GaP by vdW-DF-C09 -> calculated band gap 1.52 eV [experimental value: band gap 2.3 eV (p-type)]
LiO4I (space group I41/a), sheet, 1 layer by PBE0@PBE -> calculated band gap 5.45 eV
2H-SnS2 (space group P-3m1) by HSEsol -> calculated band gap 2.02 eV [experimental value: band gap 2.22 eV (single crystal, n-type, grown by chlorine vapor transport)]
InGaAlAs3, (11-20) film, about 8 Å thick (on the ordered crystal's own axes), with Sb for the outermost As by PBE+D3 -> calculated band gap 0.99 eV
SiGe (space group P-3m1), (11-20) surface, 5.9 Å film, hydrogen-capped by HSEsol -> calculated band gap 2.57 eV [experimental value: Si0.5Ge0.5 (alloy, amorphous): optical gap 1.45 eV (film, hydrogenated a-Si,Ge:H, about 50 at.% Ge, glow discharge, Tauc plot)]
D019 Mg$_{0.25}$Cd$_{0.75}$ (space group P6$_{3}$/mmc) by DFT-LDA -> calculated band gap 0.00 eV [experimental value: band gap 0 eV (DO_19, a metal, no gap)]
Rh2O3(II)-type In$_{2}$O$_{3}$ by HSE06@PBE -> calculated band gap 2.16 eV [experimental value: In2O3 (phase not stated): optical gap 3.7 eV (direct)]
ordered Hg$_{0.5}$Cd$_{0.5}$Se$_{0.5}$Te$_{0.5}$ (space group R3m), (11$\bar{2}$0) facet, 9.1 Å slab by HSE06 hybrid DFT -> calculated band gap 1.64 eV
Ba$_{2}$CeSnO$_{6}$ (space group P4/mmm) by DFT (PBEsol) -> calculated band gap 2.28 eV
WGeSi (space group I4mm), (110) facet, 11.6 Å slab by optB86b-vdW -> calculated band gap 0.00 eV
ordered Ga$_{0.4}$Al$_{0.6}$Sb (space group C2), (100) facet, 19.4 Å slab by HSE06@PBE -> calculated band gap 0.92 eV
beta-BeO, (001) facet, 8.1 Å slab by WC -> calculated band gap 6.00 eV [experimental value: bulk BeO (P63mc): band gap 10.4 eV]
ordered W$_{0.5}$Mo$_{0.5}$Si$_{2}$ (space group I4$_{1}$/amd), (001) facet, 3.9 Å slab by r2SCAN meta-GGA -> calculated band gap 0.00 eV
IrPdGe (space group P4/nmm), (100) surface, 9.7 Å film by DFT (PBEsol) -> calculated band gap 0.00 eV
ordered Mg$_{0.25}$Cd$_{0.75}$O (space group Amm2) by r2SCAN+D3(BJ) -> calculated band gap 0.71 eV
ZrGeSi4N8 (space group C2/m) by HSE06@PBE -> calculated band gap 2.65 eV
HfTaSe$_{2}$Te$_{2}$ (space group Pm) by rev-vdW-DF2 -> calculated band gap 0.00 eV
CaC2-I (space group I4/mmm) by HSE06@PBE -> calculated band gap 2.61 eV
SnGe$_{2}$Te$_{3}$ (space group Cm), (010) facet, 4.2 Å slab by DFT (PBEsol) -> calculated band gap 0.43 eV
alpha-PbO2-type GeO$_{2}$ by PBE0@PBE -> calculated band gap 4.40 eV [experimental value: GeO2 (rutile, P42/mnm): optical gap 5.35 eV (direct-allowed transition)]
TaMoN (space group P4/nmm), (100) facet, 6.2 Å slab by DFT-LDA -> calculated band gap 0.00 eV
NiCoB$_{2}$ (space group P2$_{1}$/m), (001) facet, 5.3 Å slab by DFT (PBEsol) -> calculated band gap 0.00 eV
ZnCd2Sn3O6 (space group Cm) by DFT (PBEsol) -> calculated band gap 1.01 eV
LiCa$_{2}$Mg$_{2}$B$_{3}$N$_{6}$ (space group Fmmm) by HSE06@PBE -> calculated band gap 3.23 eV